| formula | case | method | remark | optical effective mass of the undoped host in the rigid-band approximation at the same electron concentration [m0] | unscreened free-carrier plasma energy from rigid filling of the undoped host's conduction bands to the same electron concentration [eV] |
|---|---|---|---|---|---|
| selenium-doped AlAs (F-43m) with a dopant concentration of 3.4×10²⁰ atoms/cm³ (1.56% of the arsenic replaced) | periodic charge-neutral doping, pristine r2SCAN lattice constants, SOC not included | r²SCAN | the same calculation in HSE06 missed its lab check | 0.376 | 1.12 |
| cubic BN (F-43m) with Ge/(Ge+B) = 6.25% (5.3×10²¹ cm⁻³) | periodic charge-neutral doping, pristine r2SCAN lattice constants, SOC not included | HSE06 on r²SCAN geometries | this method missed its lab check | 0.468 | 3.96 |